We ran r2SCAN+rVV10 on CaLa2ZnN in P4/mmm and found that its Re(ε) at 633 nm is 0.21 and its dielectric loss factor ε″ at 633 nm wavelength is 12. We ran r2SCAN on La2ScSn in P4/mmm and found that its Re(ε) at 633 nm is -4.0 and its dielectric loss factor ε″ at 633 nm wavelength is 19. We ran r2SCAN on CaAg6Ga6 in Immm and found that its Re(ε) at 633 nm is -18 and its dielectric loss factor ε″ at 633 nm wavelength is 20. When Sc5Ir4Ga in P4/mmm is calculated with r2SCAN, the Re(ε) at 633 nm is -7.7 and the dielectric loss factor ε″ at 633 nm wavelength is 16.